First-principles data

rev-vdW-DF2//r²SCAN+rVV10 run on a-InGaZnO₄ (6.9 OH/nm²), reaction O-H* + BCl3 → O-BCl2* + HCl (first ligand exchange), 1.16 nm² surface cell (remark: r2SCAN+rVV10 missed its lab check on barriers; a higher saddle may lie on the way; one patch of a glass that a learned potential made; other bonds change too; the products lie above the transition state; the saddle covers only part of the step) finished: activation barrier (from the adsorbed state) = 0.80 eV, transition-state energy (relative to the separated reactants) = -1.30 eV, overall barrier (largest rise from any state to a later one, desorption included) = 1.19 eV
r²SCAN+rVV10 run on monoclinic (P21/c) ZrO2 with In on 6.25% of the cation sites and Ta on 6.25% of the cation sites, stress-free, one quasi-random Zr28In2Ta2O64 cell finished: mean Born effective charge of In = 3.71 e, mean Born effective charge of Zr = 5.30 e, mean Born effective charge of Ta = 6.33 e, mean Born effective charge of O = -2.63 e
r²SCAN+rVV10 run on biaxially strained Cl-covered Si(001)-(2×1), ε = −3.0%, reaction C (second layer) + Si (top layer) → C (top layer) + Si (second layer) (direct exchange between the top two layers; the two bonded atoms swap places directly, with no adatom or vacancy to help), surface cell area 2.22 nm² finished: zero-point correction to the activation barrier = -0.04 eV, zero-point correction to the reaction energy = 0.00 eV
RPBE//rev-vdW-DF2 run on layer of surface-bound NH₃ on (021)-oriented ZrSi₂ with silicon termination (unit cell with c < a < b), 0.92 nm² surface supercell (remark: not checked against measurements) finished: mean adsorption energy per adsorbate (negative if bound) (1.1 per nm²) = -0.51 eV, mean adsorption energy per adsorbate (negative if bound) (2.2 per nm²) = -0.41 eV, mean adsorption energy per adsorbate (negative if bound) (3.3 per nm²) = -0.29 eV, mean adsorption energy per adsorbate (negative if bound) (4.4 per nm²) = -0.20 eV, mean adsorption energy per adsorbate (negative if bound) (5.5 per nm²) = -0.09 eV, mean adsorption energy per adsorbate (negative if bound) (6.6 per nm²) = 0.00 eV
vdW-DF2 run on SiMe3(NMe2) adsorbed on bare θ-TaN(0001), ending in Ta, coverage 1.12 per nm², intact (remark: the same calculation in r2SCAN+rVV10 missed its lab check; the surface is metastable, as it has a lower form; at best metastable, as a reacted form is lower in r2SCAN+rVV10) finished: adsorption energy (negative if bound) = -0.54 eV
BEEF-vdW on rescaled rev-vdW-DF2 geometries run on Ru substituting for one W atom at a depth of 3.1 Å in Si-terminated tetragonal WSi₂(112) (remark: the same calculation in rev-vdW-DF2 missed its lab check on pure metals) finished: substitution energy (Ru taken from solid Ru, W returned to solid W) = -0.55 eV, segregation energy (from the like site 5.1 Å deep, negative if this site is favored) = -0.17 eV
scalar-relativistic r²SCAN run on an isolated pair of neutral I and Tl atoms, lowest electronic state found, the interaction energy over the bare nuclei's repulsion (remark: not checked against measurements) finished: screening function (0.4 Å apart) = 0.0590, screening function (0.45 Å apart) = 0.0466, screening function (0.5 Å apart) = 0.0377, screening function (0.6 Å apart) = 0.0255, screening function (0.7 Å apart) = 0.0173, screening function (0.8 Å apart) = 0.0120
PBE0-D3(BJ) run on gas-phase reaction GeF4(AsH3) → GeF4 + AsH3 (remark: not checked against measurements; a ligand is only loosely held) finished: bond dissociation enthalpy at 298 K = 7.0 kJ/mol, reaction entropy at 298 K and 1 bar = 103 J/(mol K)
r2SCAN meta-GGA run on amorphous indium-zinc oxide (1:3 In:Zn), In atom (neighbours O at 2.07, 2.11, 2.18 and 2.21 Å; nearest metal Zn at 3.12 Å; 1.87 Å from the defect) with the most spin in its sphere at an O vacancy (charge +1; the missing O was bonded to 1 In and 3 Zn; nearest metals In at 1.9 Å, Zn at 2.2 Å, Zn at 2.5 Å, Zn at 2.5 Å and In at 3.3 Å) (remark: a learned potential made the glass; it may ionize in a larger cell; this form is never the stable one in HSE06) finished: net s spin on the atom (in its PAW sphere) = 0.092 electrons, net p spin on the atom (in its PAW sphere) = 0.058 electrons, net d spin on the atom (in its PAW sphere) = 0.005 electrons
transition-state theory on ωB97M-V//r²SCAN+rVV10 run on a-Al₂O₃ (7.2 OH/nm²), reaction MeSH → SMe* + H* (by S-H scission; MeSH = methanethiol), 1.11 nm² surface unit cell, gas-phase pressure of 10 Pa (remark: r2SCAN+rVV10 missed its lab check on sticking probabilities; one patch of a glass that a learned potential made; the product can fall back, so it assumes a further step that takes 1 s; the slab has a lower form; with estimated vibrations) finished: log10 of the net rate per site in s⁻¹, ignoring competing reactions (150 °C) = -8.7, log10 of the net rate per site in s⁻¹, ignoring competing reactions (250 °C) = -9.4, log10 of the net rate per site in s⁻¹, ignoring competing reactions (350 °C) = -9.9, log10 of the net rate per site in s⁻¹, ignoring competing reactions (450 °C) = -10.2
HSE06-D3(BJ)//r²SCAN+rVV10 run on (100) silicon with a 2×1 dimer reconstruction and every dimer atom singly F-terminated, etch step (*Si)2(*SiF)SiF + NH3(g) → (*Si)2(*SiF)Si(NH2) + HF(g) (NH3 replacing F), 1.18 nm² supercell (remark: r2SCAN+rVV10 missed its lab check on barriers) finished: activation barrier (from the adsorbed state) = 0.69 eV, transition-state energy (relative to the separated reactants) = 0.16 eV, reverse barrier (from an intermediate) = 0.49 eV, overall barrier (largest rise from any state to a later one, desorption included) = 0.98 eV
RPBE//rev-vdW-DF2 run on dissociation of adsorbed Ir(C₂H₄) into adsorbed Ir and adsorbed C₂H₄ on the Ir(111) surface at an initial zinc coverage of 9.7 atoms/nm², 1.03 nm² surface supercell (remark: the surface itself rearranges; the clean surface was searched harder than the layer; only an estimate, as no saddle converged) finished: energy of the transition state less that on the clean surface, both relative to the gas = -0.47 eV